| Formula | Space group | Method | Result |
|---|---|---|---|
| orthorhombic La2(CN2)NCl | Cmmm, no. 65 | DFT (r2SCAN) | high-frequency relative permittivity 4.73; lattice contribution to the static dielectric constant 11.6; n 2.17; optical anisotropy Δn 0.096; electronic zero-frequency reflectivity R(0) 0.137; electronic part of the polarisability (αel) 16.9 Å³ per formula unit |
| Sr3CaIrO6 | R-3c | hybrid DFT (HSE06) | high-frequency relative permittivity 4.17; n 2.04; optical anisotropy Δn 0.051; electronic zero-frequency reflectivity R(0) 0.117; electronic part of the polarisability (αel) 19.3 Å³ per formula unit |
| tetragonal KTeOF3 | P4_2/n, no. 86 | hybrid DFT (HSE06) | high-frequency relative permittivity 2.46; n 1.57; optical anisotropy Δn 0.027; electronic zero-frequency reflectivity R(0) 0.049; electronic part of the polarisability (αel) 7.85 Å³ per formula unit |
| MnFeF5·2H2O | Imma | hybrid DFT (HSE06) | high-frequency relative permittivity 2.37; n 1.54; optical anisotropy Δn 0.042; electronic zero-frequency reflectivity R(0) 0.045; electronic part of the polarisability (αel) 10.3 Å³ per formula unit |